Computed values

Formula	Space group	System	Functional	Remark	Result
the reaction cyclo[CH2CH2CH2CH2CH2CH]* → cyclo[CH2CH2CH2CH2CHCH]* + H* on Si-terminated tetragonal MoSi2(112)	-	-	optB88-vdW//rev-vdW-DF2	not checked against measurements	energy change of the surface reaction, each species adsorbed on its own 0.32 eV
V_O with added N near the a-Al2O3/a-InGa3Zn2O8 interface	-	0.8 Å into the amorphous InGa3Zn2O8 from interface 2	HISS	one site in one model; includes a wider rearrangement of the stack; the same calculation in HSE06 missed its lab check	Fermi level above the amorphous InGa3Zn2O8 VBM at which charge states +4 and +3 have equal formation energy 1.72 eV; Fermi level above the amorphous InGa3Zn2O8 VBM at which charge states +3 and +1 have equal formation energy 2.01 eV
a-HfO2 with an OH site density of 6.7 sites/nm²	-	reaction O-H* + HfCl4 → O-HfCl3* + HCl at a full inhibitor layer of trimethoxy(phenyl)silane (bound by SiPh(OMe)3 + H* → SiC8H11O2* + CH4O; 2.5 per nm²), 1.19 nm² cell	optB88-vdW//r2SCAN+rVV10	not checked against measurements; one patch of a glass that a learned potential made; other bonds change too	energy change of reaction from isolated reactants to adsorbed products 0.16 eV; reaction energy including product desorption, relative to the separated reactants 0.32 eV
TiRe	Pm-3m	r2SCAN structure	DFT-HSE06	-	average carrier speed at the Fermi level 8.39 ×10⁵ m/s
reaction Ru(acac)2(CO)* → Ru(acac)(CO)* + acac* on Ru(0001)	-	acac: acetylacetonate	optB88-vdW//rev-vdW-DF2	this method puts whole depositions too far uphill	energy change of the surface reaction, each species adsorbed on its own -0.23 eV
amorphous oxide of Ga and Zn in the atomic ratio 1:5	-	O atom (bonded to 4 Zn; 3.07 Å from the defect) at an O vacancy holding one H (charge +1; as H on metal; the missing O was bonded to 1 Ga and 3 Zn; nearest metals Zn at 1.5 Å, Zn at 2.1 Å, Zn at 2.1 Å, Ga at 2.4 Å and Zn at 3.4 Å)	DFT-r2SCAN	not checked against measurements; a learned potential made the glass; without the cell's charged background, about 0.2 eV higher per unit of positive charge; with the core hole its sign may differ	O 1s binding energy shift without final-state effects, relative to the O average in the defect-free film 0.44 eV; initial-state chemical shift of the O 1s XPS binding energy from the same atom's defect-free value 0.12 eV
bare CoSi2(111), ending in a Si-Co-Si trilayer	-	surface Si atom (bonded to 3 Co and 2 Si, and to Cl and Ti of the adsorbate; level with the adsorbate-free surface's top heavy atom; one of 2 alike) beside intact adsorbed TiCl4, coverage 0.91 per nm²	PBEsol ΔSCF on r2SCAN+rVV10 geometries	its lab check passed, but had no case like this; at best metastable, as a reacted form is lower	Si 2p3/2 XPS peak position on a Fermi-referenced binding-energy scale calibrated with one measured line 99.68 eV; ΔEB(Si 2p3/2) relative to the substrate line 0.10 eV
gaseous AsHEt⁻	-	singlet, anion of: ethylhydridoarsenic	ωB97X-D3(BJ)	-	As–H distance (center to ligand) 1.538 Å; As–C distance (center to ligand) 2.004 Å; C-As-H bond angle 94 deg